{"formula": "hexagonal RbScO2", "sg": "P6_3/mmc, hexagonal", "case": "3 GPa", "xc": "r2SCAN meta-GGA", "static dielectric constant ε0": 15}
{"formula": "rhombohedral PdPtCl6", "sg": "R-3, rhombohedral", "xc": "r2SCAN meta-GGA", "near-Fermi-level density of states (DOS, window half-width ≈ 0.2 eV) [states/eV per atom]": 0.881}